compound	symmetry	system	functional	remark	result
tetragonal GaPt5P	P4/mmm	neutral interstitial Pt (Pt_i), 28 atoms/cell	MS-PBEl	-	density of states within about 0.4 eV of the Fermi level 0.346 states/eV per atom
triclinic AlCo3Si5	P-1	-	vdW-DF3-opt1	-	density of states within about 0.4 eV of the Fermi level 0.475 states/eV per atom
MgLa2Pt3Sn4	C222	Bi substituting for Sn (site 3 of 3), 1 in 12	HSE03	-	density of states within about 0.4 eV of the Fermi level 0.315 states/eV per atom
BaLaZn2Si2	P-3m1	Rb substituting for Ba, 25% Rb	GGA-PBEsol	-	density of states within about 0.4 eV of the Fermi level 0.459 states/eV per atom
monoclinic CoCdLi2N2	Cm	-	r²SCAN	doubtful: a missing or small moment may come from starting with too little spin, or none	density of states within about 0.4 eV of the Fermi level 0.444 states/eV per atom; shear modulus (Hill average) 32.25 GPa; Young's modulus (Hill average) 84.28 GPa
cubic Ga3Y	Pm-3m	neutral Ga-on-Y antisite (Ga_Y), 32 atoms/cell	DFT-LDA	doubtful	density of states within about 0.4 eV of the Fermi level 0.385 states/eV per atom
orthorhombic ordered Ta1.5Nb1.5W2Mo2	Cmmm	-	HISS	-	density of states within about 0.4 eV of the Fermi level 0.531 states/eV per atom
tetragonal ordered ScHf0.5Zr2Ti0.5	P4/mmm	neutral Ti-on-Sc antisite (Ti_Sc) (next to 4 Ti and 8 Zr), 32 atoms/cell	r²SCAN	-	density of states within about 0.4 eV of the Fermi level 1.409 states/eV per atom
CaCu4In	F-43m	Ti substituting for Ca, 1 in 4	DFT-LDA	-	density of states within about 0.4 eV of the Fermi level 0.397 states/eV per atom
tetragonal Au3RhHf2	P4mm	neutral Rh-on-Au antisite (Rh_Au) (next to 5 Au and 5 Hf), 24 atoms/cell	v2-sregTM	-	density of states within about 0.4 eV of the Fermi level 0.388 states/eV per atom
tetragonal Ag3CrS4	I-42m	neutral S vacancy defect (Vac_S), 32 atoms/cell	HSE	-	density of states within about 0.4 eV of the Fermi level 0.281 states/eV per atom; spin polarisation near the Fermi level 68.97 %; net spin moment of the cell 6 μB; largest spin moment on one atom 2.478 μB
orthorhombic Ga8NiLa2	Cmmm	Sc replacing La (Sc_La), substitution level 1/6	DFT-LDA	-	density of states within about 0.4 eV of the Fermi level 0.403 states/eV per atom
Fe5Si3	P63/mcm	Mo substituting for Fe (15-fold site), 1 in 20	HSE	doubtful: the cell isn't fully relaxed	density of states within about 0.4 eV of the Fermi level 0.257 states/eV per atom; spin polarisation near the Fermi level -9.96 %; net spin moment of the cell 44.39 μB; largest spin moment on one atom 3.127 μB
Sc3TlB	Pm-3m	-	optB88-vdW	-	density of states within about 0.4 eV of the Fermi level 1.027 states/eV per atom
Zr2Ti2VC5	R-3m	-	LAK	-	density of states within about 0.4 eV of the Fermi level 0.230 states/eV per atom
Au6AgIn3	P21/m	neutral Ag-on-In antisite (next to 7 Au and 1 In), 40-atom cell	HSE	-	density of states within about 0.4 eV of the Fermi level 0.267 states/eV per atom
trigonal Al3FeTi3Si2	P31m	As replacing Si (As_Si), substitution level 1/6	DFT-LDA	-	density of states within about 0.4 eV of the Fermi level 0.782 states/eV per atom
tetragonal Pt5TiP	P4/mmm	Cl replacing P (Cl_P), substitution level 1/4	r2SCAN+SOC	-	density of states within about 0.4 eV of the Fermi level 0.471 states/eV per atom
TaRuPd2	P4/mmm	Fe substituting for Ru, 1 in 8	HSE	-	density of states within about 0.4 eV of the Fermi level 0.349 states/eV per atom; spin polarisation near the Fermi level -21.85 %; net spin moment of the cell 4.737 μB; largest spin moment on one atom 3.360 μB
hexagonal Mo2TaCN2	P-6m2	neutral Ta vacancy defect (Vac_Ta), 24 atoms/cell	r²SCAN	-	density of states within about 0.4 eV of the Fermi level 0.294 states/eV per atom
orthorhombic ReMoS2Te2	Imm2	-	vdW-DF-cx	-	density of states within about 0.4 eV of the Fermi level 0.424 states/eV per atom
tetragonal Cu2Ta3	I4/mmm	neutral Ta vacancy defect (Vac_Ta) (9-fold site), 25 atoms/cell	SG4	-	density of states within about 0.4 eV of the Fermi level 0.678 states/eV per atom
trigonal GaFe2Sr3O9	P-3m1	-	MS0	doubtful: the run may have ended in a false, metastable or unconverged electronic or spin state	density of states within about 0.4 eV of the Fermi level 0.257 states/eV per atom; spin polarisation near the Fermi level -47.36 %; largest spin moment on one atom 2.274 μB
tetragonal Au2EuGe2	I4/mmm	neutral Eu vacancy defect (Vac_Eu), 25 atoms/cell	PBEsol+U	-	density of states within about 0.4 eV of the Fermi level 0.397 states/eV per atom; spin polarisation near the Fermi level 0.89 %; net spin moment of the cell 28.3 μB; largest spin moment on one atom 6.722 μB
tetragonal Rh2TiSi	I4/mmm	-	GGA-PBEsol	-	density of states within about 0.4 eV of the Fermi level 0.531 states/eV per atom
tetragonal CuPt2Mo	P4/mmm	-	rVV10	-	density of states within about 0.4 eV of the Fermi level 0.599 states/eV per atom
monoclinic TaTi2Sc3N6	C2/m	vanadium replacing Ti, substitution level 1/6	HSE	-	density of states within about 0.4 eV of the Fermi level 0.228 states/eV per atom; spin polarisation near the Fermi level 2.27 %; net spin moment of the cell 2.187 μB
Hf5Sn4	P63/mcm	Sb substituting for Sn (8-fold site), 1 in 16	HSE	-	density of states within about 0.4 eV of the Fermi level 0.378 states/eV per atom
monoclinic ordered PtS0.5SeTe0.5	Cm	P replacing S (P_S) (site 1 of 2), substitution level 1/6	HISS	-	density of states within about 0.4 eV of the Fermi level 0.089 states/eV per atom
rhombohedral PtTe	R-3m	-	rVV10	-	density of states within about 0.4 eV of the Fermi level 0.499 states/eV per atom
monoclinic NiInAg2F8	P2/m	neutral F vacancy defect (Vac_F) (next to 1 In), 24 atoms/cell	r²SCAN	-	density of states within about 0.4 eV of the Fermi level 0.247 states/eV per atom; spin polarisation near the Fermi level 21.62 %; net spin moment of the cell 3.006 μB; largest spin moment on one atom 1.670 μB
monoclinic ordered Sr0.5Ca0.5HfSb2	P2/m	-	r²SCAN	-	density of states within about 0.4 eV of the Fermi level 0.190 states/eV per atom; energy of mixing from CaHfSb2 and SrHfSb2 in the R-3m structure 5.941 meV/atom